{"formula": "monoclinic hafnia", "sg": "P2₁/c, No. 14", "case": "H–In complex (Hᵢ–In_{Hf}), charge 0, C1 symmetry, atom: the defect's H, with 1 O and 1 Hf as neighbours", "xc": "r2SCAN", "on-site force constant along the stiffest axis (all other atoms fixed) [eV/Å²]": 44.7, "intermediate principal value of the onsite force-constant tensor Φii (all other atoms clamped) [eV/Å²]": 3.05, "smallest eigenvalue of the on-site force-constant matrix with all other atoms held fixed [eV/Å²]": 2.00, "EZP(H) − EZP(D) in the harmonic approximation [meV]": 90}
{"formula": "beta-silicon nitride", "sg": "P6₃/m, No. 176", "case": "Si interstitial (Siᵢ), charge +1, S6 symmetry, atom: the defect's Si, with 6 N and 6 Si as neighbours", "xc": "r2SCAN", "on-site force constant along the stiffest axis (all other atoms fixed) [eV/Å²]": 4.50, "intermediate principal value of the onsite force-constant tensor Φii (all other atoms clamped) [eV/Å²]": 4.43, "smallest eigenvalue of the on-site force-constant matrix with all other atoms held fixed [eV/Å²]": 1.24}
{"formula": "low quartz (silicon dioxide)", "case": "N–Ga complex (N_{O}–Ga_{Si}), charge -1, C1 symmetry, atom: the defect's N, with 1 Si and 1 Ga as neighbours", "xc": "r2SCAN", "on-site force constant along the stiffest axis (all other atoms fixed) [eV/Å²]": 39.9, "intermediate principal value of the onsite force-constant tensor Φii (all other atoms clamped) [eV/Å²]": 11.0, "smallest eigenvalue of the on-site force-constant matrix with all other atoms held fixed [eV/Å²]": 3.91}
{"formula": "monoclinic zirconium dioxide", "sg": "P2₁/c, No. 14", "case": "H–F complex (Hᵢ–Fᵢ), charge 0, C1 symmetry, atom: the defect's H, with 1 O and 1 Zr as neighbours", "xc": "r2SCAN", "remark": "the structure may be metastable in r2SCAN", "on-site force constant along the stiffest axis (all other atoms fixed) [eV/Å²]": 45.4, "intermediate principal value of the onsite force-constant tensor Φii (all other atoms clamped) [eV/Å²]": 2.70, "smallest eigenvalue of the on-site force-constant matrix with all other atoms held fixed [eV/Å²]": 2.07, "EZP(H) − EZP(D) in the harmonic approximation [meV]": 90}
{"formula": "ordered Hf₀.₅Zr₀.₅O₂", "sg": "Pc, No. 7", "case": "O–H complex (Oᵢ–Hᵢ), polar orthorhombic phase, Hf and Zr in alternate (001) planes, charge +1, at a 3-fold site of O, C1 symmetry, atom: the defect's O, with 1 O, 2 Zr and 1 Hf as neighbours", "xc": "r2SCAN", "on-site force constant along the stiffest axis (all other atoms fixed) [eV/Å²]": 30.8, "intermediate principal value of the onsite force-constant tensor Φii (all other atoms clamped) [eV/Å²]": 16.7, "smallest eigenvalue of the on-site force-constant matrix with all other atoms held fixed [eV/Å²]": 4.52}
{"formula": "3C-SiC", "sg": "F-43m", "case": "P on Si's site, 3C polytype, charge +1, Td symmetry, atom: the defect's P, with 4 C as neighbours", "xc": "r2SCAN", "on-site force constant along the stiffest axis (all other atoms fixed) [eV/Å²]": 30.3, "intermediate principal value of the onsite force-constant tensor Φii (all other atoms clamped) [eV/Å²]": 30.3, "smallest eigenvalue of the on-site force-constant matrix with all other atoms held fixed [eV/Å²]": 30.1}
{"formula": "sapphire (aluminum oxide)", "case": "Hf–C complex (Hf_{Al}–C_{O}), charge -1, C1 symmetry, atom: the defect's C, with 3 Al and 1 Hf as neighbours", "xc": "r2SCAN", "on-site force constant along the stiffest axis (all other atoms fixed) [eV/Å²]": 44.1, "intermediate principal value of the onsite force-constant tensor Φii (all other atoms clamped) [eV/Å²]": 31.7, "smallest eigenvalue of the on-site force-constant matrix with all other atoms held fixed [eV/Å²]": 16.4}
{"formula": "monoclinic gallium(III) oxide", "case": "H–S complex (Hᵢ–S_{O}), charge +1, at a 3-fold site of O, C1 symmetry, atom: the defect's H, with 1 O as neighbours", "xc": "r2SCAN", "remark": "the structure may be metastable in r2SCAN", "on-site force constant along the stiffest axis (all other atoms fixed) [eV/Å²]": 41.7, "intermediate principal value of the onsite force-constant tensor Φii (all other atoms clamped) [eV/Å²]": 3.53, "smallest eigenvalue of the on-site force-constant matrix with all other atoms held fixed [eV/Å²]": 1.54, "EZP(H) − EZP(D) in the harmonic approximation [meV]": 88}
{"formula": "diamond cubic silicon", "case": "Cl–As complex (Clᵢ–As_{Si}), charge 0, Cs symmetry, atom: the defect's Cl, with 1 Si as neighbours", "xc": "r2SCAN", "on-site force constant along the stiffest axis (all other atoms fixed) [eV/Å²]": 22.6, "intermediate principal value of the onsite force-constant tensor Φii (all other atoms clamped) [eV/Å²]": 1.70, "smallest eigenvalue of the on-site force-constant matrix with all other atoms held fixed [eV/Å²]": 0.47}
{"formula": "IGZO", "sg": "P2/m, No. 10", "case": "N–F complex (N_{O}–F_{O}), Ga and Zn ordered in rows, charge 0, C1 symmetry, atom: the defect's F, with 1 Ga and 2 Zn as neighbours", "xc": "r2SCAN", "on-site force constant along the stiffest axis (all other atoms fixed) [eV/Å²]": 12.1, "intermediate principal value of the onsite force-constant tensor Φii (all other atoms clamped) [eV/Å²]": 5.74, "smallest eigenvalue of the on-site force-constant matrix with all other atoms held fixed [eV/Å²]": 4.40}
{"formula": "wurtzite aluminum nitride", "sg": "P6₃mc, No. 186", "case": "O at an interstitial site (Oᵢ), charge 0, Cs symmetry, atom: the defect's O, with 1 N and 2 Al as neighbours", "xc": "r2SCAN", "on-site force constant along the stiffest axis (all other atoms fixed) [eV/Å²]": 44.5, "intermediate principal value of the onsite force-constant tensor Φii (all other atoms clamped) [eV/Å²]": 19.0, "smallest eigenvalue of the on-site force-constant matrix with all other atoms held fixed [eV/Å²]": 3.18}
{"formula": "zircon-type hafnium orthosilicate", "case": "H–H complex (Hᵢ–Hᵢ), charge -2, C2 symmetry, atom: one of the defect's two H, with 2 Si as neighbours", "xc": "r2SCAN", "on-site force constant along the stiffest axis (all other atoms fixed) [eV/Å²]": 15.6, "intermediate principal value of the onsite force-constant tensor Φii (all other atoms clamped) [eV/Å²]": 6.83, "smallest eigenvalue of the on-site force-constant matrix with all other atoms held fixed [eV/Å²]": 3.82, "EZP(H) − EZP(D) in the harmonic approximation [meV]": 79}
{"formula": "h-BN", "sg": "P63/mmc", "case": "C on N's site next to interstitial H, at the measured lattice, charge 0, C3v symmetry, atom: the defect's C, with 1 H and 3 B as neighbours", "xc": "r2SCAN", "on-site force constant along the stiffest axis (all other atoms fixed) [eV/Å²]": 51.4, "intermediate principal value of the onsite force-constant tensor Φii (all other atoms clamped) [eV/Å²]": 51.3, "smallest eigenvalue of the on-site force-constant matrix with all other atoms held fixed [eV/Å²]": 34.5}
{"formula": "cubic indium(III) oxide", "case": "H–vacancy complex (Hᵢ–V_{In}), charge -2, C1 symmetry, atom: the defect's H, with 1 O as neighbours", "xc": "r2SCAN", "on-site force constant along the stiffest axis (all other atoms fixed) [eV/Å²]": 38.2, "intermediate principal value of the onsite force-constant tensor Φii (all other atoms clamped) [eV/Å²]": 3.43, "smallest eigenvalue of the on-site force-constant matrix with all other atoms held fixed [eV/Å²]": 1.98, "EZP(H) − EZP(D) in the harmonic approximation [meV]": 86}
{"formula": "wurtzite GaN", "sg": "P63mc", "case": "Si on Ga's site next to interstitial H, charge 0, Cs symmetry, atom: the defect's Si, with 1 H and 4 N as neighbours", "xc": "r2SCAN", "on-site force constant along the stiffest axis (all other atoms fixed) [eV/Å²]": 28.2, "intermediate principal value of the onsite force-constant tensor Φii (all other atoms clamped) [eV/Å²]": 27.4, "smallest eigenvalue of the on-site force-constant matrix with all other atoms held fixed [eV/Å²]": 19.8}